[r2SCAN+D3(BJ)] NbMoSe4 in P-6m2, vanadium incorporated on the Mo sublattice, 1 out of 4 (remark: doubtful: the cells may differ in a second way, such as a distortion that only some of them made, so their differences needn't come from the stated change): electronic density of states near the Fermi level (within about 0.4 eV) = 0.475 states/eV per atom
[SevenNet-0 (machine-learned potential)] Ti2Co3Ga in P6_3/mmc: ΔEf = -0.45 eV/atom
[rev-vdW-DF2] GeBi2Se4 in R3m: hole eff. mass (directional harmonic avg.) = 0.424 mₑ
[DFT (PBE)] ZnSiP2 in R3m, O incorporated on the P sublattice (O_P) (next to 1 Si and 3 Zn), 1 out of 14: electronic density of states near the Fermi level (within about 0.4 eV) = 0.137 states/eV per atom